Simulation summary

Crystal; Space group; System; Functional; Remark; Density of electronic states g(E) within roughly 0.4 eV on either side of the Fermi level [states/eV per atom]; Spin polarization near E_F [%]
CoFe; P-3m1, #164; nickel substituting for cobalt, under +1.5% of biaxial strain in the (0001) plane, 25% Ni; PBEsol; "not the ground state; doubtful: the run may have ended in a false, metastable or unconverged electronic or spin state"; 1.468; -0.66